| crystal | system | functional | remark | G_rel of the product complex (25 °C, reference: infinitely separated reactants) [kJ mol⁻¹] |
|---|---|---|---|---|
| splitting of the Si–O linkage of Si(NH2)(OH)2-OSiH3 (a molecular model of silicon oxynitride) by H3PO4 acting with the H3O⁺ cation in aqueous media | 3 further explicit waters, etchant at 1 mol/L, its parts already together, associative path | LC-ωPBE-D3(BJ)/SMD//B3LYP-D4 | this method missed its lab check | 0.6 |
| HF-mediated Si–N bond breaking with H3O⁺ participation in the SiF3-NHSiF3 cluster model of SiN_x in aqueous media | 3 further explicit waters, etchant at 1 mol/L, its parts already together, associative path | r2SCAN-D4/SMD//B3LYP-D4 | this method missed its lab check; a structure keeps a stray imaginary mode | -35.4 |
| Si–H cleavage reaction of SiH2(OH)-H with OH⁻ in water | 3 further explicit waters, etchant at 1 mol/L, associative path | ωB97M-V/SMD//B3LYP-D4 | this method missed its lab check | -90.8 |
| breaking of the W-O bond in a cluster model of WO3, WO2(OH)-OWO2OH, on reaction with H2SO4 in the aqueous phase | 3 further explicit waters, etchant at 1 mol/L, its parts already together, a path on which the metal first binds the new group | ωB97M-V/SMD//B3LYP-D4 | this method missed its lab check; includes the metal's uptake of water; the metal may hold too few waters; forms with a further bridge, which can be much lower, were left out | -18.1 |
| cleavage of the Si–N bond in the silicon nitride model cluster Si(OH)2F-NHSiH3 by aqueous HF2⁻ in the presence of NH4⁺ | 3 further explicit waters, etchant at 1 mol/L, its parts already together, associative path | PBE0-D3(BJ)/SMD//B3LYP-D4 | this method missed its lab check | -32.6 |
| the aqueous cleavage of the Sn-O bond of Sn(OH)3-OIn(OH)2(H2O) (a cluster model of an oxide of In, Ga, Zn or Sn, such as IGZO or ITO) by HF2⁻ | 3 further explicit waters, etchant at 1 mol/L, a path on which the metal first binds the new group | LC-ωPBE-D3(BJ)/SMD//B3LYP-D4 | this method missed its lab check; includes the metal's uptake of water; the metal may hold too few waters; forms with a further bridge, which can be much lower, were left out | -111.0 |
| the aqueous cleavage of the Sn-O bond of SnF3-OSi(OH)3 (a cluster model of a silicate of Sn) by HF | 3 further explicit waters, etchant at 1 mol/L, a path on which the metal first binds the new group | r2SCAN-D4/SMD//B3LYP-D4 | this method missed its lab check; includes the metal's uptake of water; the metal may hold too few waters; forms with a further bridge, which can be much lower, were left out | -133.9 |
| Si-Si bond breaking in SiHF-Si by H2O with H3PO4 assistance, edge site, ten-atom Si cage with H termination, (100)-face cluster model, aqueous | 3 further explicit waters, etchant at 1 mol/L, associative path | ωB97M-V/C-PCM//B3LYP-D4 | this method missed its lab check | -50.9 |
| Si–N scission reaction between F⁻ and a water-solvated silicon nitride cluster (Si(NH2)3-NH2) | 2 further explicit waters, etchant at 1 mol/L, associative path | ωB97M-V/SMD//B3LYP-D4 | this method missed its lab check | -3.9 |
| the aqueous cleavage of the Si-Si bond of SiH(SiH3)2-SiH3 (a cluster model of silicon) by OH⁻ | 3 further explicit waters, etchant at 1 mol/L, associative path | PBE0-D3(BJ)/SMD//B3LYP-D4 | this method missed its lab check | -32.1 |
| aqueous cleavage of the Sn-O bond of Sn(OH)3-OZn(OH)(H2O)2 (a cluster model of an oxide of In, Ga, Zn or Sn, such as IGZO or ITO) by H2O2 (keeping its O-O bond) | 3 further explicit waters, etchant at 1 mol/L, a path on which the metal first binds the new group | r2SCAN-D4/SMD//B3LYP-D4 | this method missed its lab check; includes the metal's uptake of water; the metal may hold too few waters; forms with a further bridge, which can be much lower, were left out | -89.3 |
| attack of H3PO4 on SiF3-OHf(OH)3 (a cluster representing hafnium silicate) that breaks the Si–O bond in water | 3 further explicit waters, etchant at 1 mol/L, associative path | ωB97M-V/C-PCM//B3LYP-D4 | this method missed its lab check; includes the metal's uptake of water; the metal may hold too few waters; forms with a further bridge, which can be much lower, were left out | -36.3 |
| the aqueous cleavage of the Si-N bond of SiCl(OH)2-NHSiH3 (a cluster model of nitride with leftover Cl) by two HF | 3 further explicit waters, etchant at 1 mol/L, its parts already together, associative path | LC-ωPBE-D3(BJ)/SMD//B3LYP-D4 | this method missed its lab check | -57.7 |
| 2HF-mediated cleavage of the Si–N bond in the SiO_xN_y cluster Si(OSiH3)2(NH2)–NHSiH3 in aqueous solution | 3 further explicit waters, etchant at 1 mol/L, its parts already together, associative path | ωB97M-V/C-PCM//B3LYP-D4 | this method missed its lab check | -53.6 |
| the aqueous cleavage of the Si-B bond of SiF3-BH3⁻ (a cluster model of boron-doped silicon) by water | 3 further explicit waters, in pure water, associative path | PBE0-D3(BJ)/SMD//B3LYP-D4 | this method missed its lab check | -26.0 |
| aqueous cleavage of the Ge-O bond in Ge(GeH3)(OH)2-OGeH3 (cluster model of germanium's native oxide) by HF | 3 further explicit waters, etchant at 1 mol/L, associative path | LC-ωPBE-D3(BJ)/SMD//B3LYP-D4 | this method missed its lab check | 16.9 |
| breaking of the Si-Ge bond in a cluster model of SiGe, SiF3-Ge(SiH3)3, on reaction with HF2⁻ in the aqueous phase | 3 further explicit waters, etchant at 1 mol/L, associative path | LC-ωPBE-D3(BJ)/SMD//B3LYP-D4 | this method missed its lab check | -115.1 |